According to DFT-r2SCAN, Zr incorporated on the Al sublattice in Rh2O3(II)-type aluminum(III) oxide (1 in every 16 substituted) has an energy of substitution of 2.11 eV.
At the DFT-PBEsol level, Sn incorporated on the Al sublattice (site 2 of 2) in Ga2Al2BAs5 (R3m, no. 160) (1 in every 8 substituted) (remark: doubtful) shows an energy of substitution of 1.58 eV.
At the DFT-HSE06 level, Ge incorporated on the vanadium sublattice in V3Co (Pm-3n, no. 223) (1 in every 24 substituted) shows an energy of substitution of -0.25 eV.
At the DFT-r2SCAN level, N incorporated on the O sublattice in Hf2Zr2C3O (R-3m, no. 166) (1 in every 4 substituted) shows an energy of substitution of 1.48 eV.
According to DFT-HSE06, Si incorporated on the As sublattice (site 4 of 4) in AlB3As4 (R3m, no. 160) (1 in every 16 substituted) (remark: doubtful: it includes the strain energy of another functional's geometry) has an energy of substitution of 0.41 eV.
According to PET-OMat-S (machine-learned potential), Au incorporated on the Co sublattice in Sc2Ru3Co (R-3m, no. 166) (1 in every 4 substituted) has an energy of substitution of 0.13 eV.
According to DFT-HSE06, Ti substituting for Sc in Sc2Rh5B2Ge (P4/mbm) (1 in 8) has an energy of substitution of 1.05 eV.
At the DFT-r2SCAN level, In incorporated on the Nb sublattice in fergusonite lanthanum orthoniobate (1 in every 4 substituted) shows an energy of substitution of 8.99 eV.
At the DFT-r2SCAN level, Lu incorporated on the Ba sublattice in scheelite-type barium tungsten oxide (I41/a, no. 88) (1 in every 4 substituted) shows an energy of substitution of 1.64 eV.
At the SevenNet-0 (machine-learned potential) level, Sb incorporated on the Al sublattice (site 1 of 2) in D022 titanium trialuminide (1 in every 27 substituted) shows an energy of substitution of 0.72 eV.
At the r2SCAN+D3(BJ)-ATM level, Te incorporated on the I sublattice (5-fold site) in KSnFI2 (P21/m, no. 11) (1 in every 12 substituted) (remark: doubtful: it includes the strain energy of another functional's geometry) shows an energy of substitution of 1.92 eV.
According to DFT-HSE06, Pb incorporated on the Sc sublattice in BaSc2O4 (I41/amd, no. 141) (1 in every 8 substituted) (remark: doubtful: it includes the strain energy of another functional's geometry) has an energy of substitution of 7.64 eV.
At the DFT-PBEsol level, In incorporated on the Cd sublattice (site 2 of 5) in Cd5ZnS3Te3 (Cm, no. 8) (1 in every 15 substituted) (remark: doubtful) shows an energy of substitution of 0.79 eV.
At the SevenNet-0 (machine-learned potential) level, Ru substituting for Ir (9-fold site) in Ir5Sn7 (I4mm) (1 in 15) shows an energy of substitution of 0.01 eV.
According to DFT-PBEsol, In incorporated on the Zn sublattice (next to 3 Hf, 8 Ni and 3 Zn) in HfNi3Zn2 (P-3m1, no. 164) (1 in every 12 substituted) (remark: doubtful) has an energy of substitution of 0.33 eV.
According to optB88-vdW, Hg incorporated on the Au sublattice in Mg3Au2Zn (P4/mmm, no. 123) (1 in every 16 substituted) (remark: doubtful: it includes the strain energy of another functional's geometry) has an energy of substitution of 1.03 eV.
According to DFT-r2SCAN, As incorporated on the N sublattice (site 3 of 5) in Hf3Zr3CN5 (Pmm2, no. 25) (1 in every 10 substituted) (remark: doubtful) has an energy of substitution of 4.50 eV.
At the DFT-PBEsol level, Sb incorporated on the S sublattice (site 2 of 4) in wurtz-kesterite Ag2ZnSiS4 (1 in every 16 substituted) shows an energy of substitution of 2.37 eV.
According to vdW-DF-cx, Ga incorporated on the Rh sublattice in Ti2Rh (I4/mmm, no. 139) (1 in every 9 substituted) (remark: doubtful: it includes the strain energy of another functional's geometry) has an energy of substitution of 1.26 eV.
According to MACE-MPA-0+D3(BJ) (machine-learned potential), Ta incorporated on the Cu sublattice in stannite-type Cu2CdSnTe4 (1 in every 8 substituted) has an energy of substitution of 2.10 eV.
At the HSE06+D3(BJ) level, Sb incorporated on the Sn sublattice in NbSnS2Se2 (P-3m1, no. 164) (1 in every 4 substituted) shows an energy of substitution of 1.46 eV.
At the DFT-r2SCAN level, Hf incorporated on the Nb sublattice in TaNb2MoCo8 (P-4m2, no. 115) (1 in every 4 substituted) (remark: doubtful: the cells may be in different spin or electronic states, so their differences needn't come from the stated change) shows an energy of substitution of -3.02 eV.
At the optB88-vdW level, Nb incorporated on the Sc sublattice in LaSc2Ga2 (I4/mmm, no. 139) (1 in every 10 substituted) (remark: doubtful: it includes the strain energy of another functional's geometry) shows an energy of substitution of 0.75 eV.
At the DFT-PBEsol level, Ga incorporated on the Sn sublattice in SnSi9 (I-4, no. 82) (1 in every 4 substituted) (remark: doubtful) shows an energy of substitution of 0.13 eV.